Sc3In2N5 (I4/mmm) by PET-OMat-S (machine-learned potential) -> isotropic shear modulus μ (Hill approximation) 115.5 GPa, Young's modulus (Voigt–Reuss–Hill average) 285.6 GPa, stiffness matrix element C11 362.8 GPa, stiffness matrix element C12 64.42 GPa, stiffness matrix element C13 121.5 GPa, stiffness matrix element C33 281.8 GPa
3C-SiC (F-43m) by SevenNet-l3i5+D3(BJ) (machine-learned potential) -> isotropic shear modulus μ (Hill approximation) 125.0 GPa, Young's modulus (Voigt–Reuss–Hill average) 312.5 GPa, relative energy vs. the wurtzite polymorph -3.27 meV per atom, Poisson's ratio (Hill) 0.250, calculated Vickers hardness (empirical relation) 18.88 GPa, polycrystalline longitudinal elastic wave velocity v$_{l}$ 10.75 km/s [measured: shear modulus 186 GPa (β), Young's modulus 490 GPa (whiskers, mostly beta), Poisson's ratio 0.16 (β, cubic, polycrystal, CVD material), Vickers hardness 26 GPa (β), longitudinal speed of sound 11.2 km/s (cubic)]